Simulation summary

Formula	Space group	Case	Method	Result	experimental value
potassium tribromide (KBr$_3$)	P$\bar{1}$	(110) face, film thickness 10.9 Å	HSE06	calculated smallest direct gap 2.860 eV	-
Ru$_2$Ge$_3$	P$\bar{4}$c2	-	PBEsol	calculated widest gap near the Fermi level 0.338 eV; calculated gap between filled and empty levels 0.338 eV	band gap = 0.34 eV (tetragonal high-temperature phase, high-temperature phase, gap derived from resistivity, resistivity vs temperature)